Calculated properties

SrLa2ZrO6 [R-3] was studied in DFT (PBEsol), where its formation energy equals -3.38 eV per atom.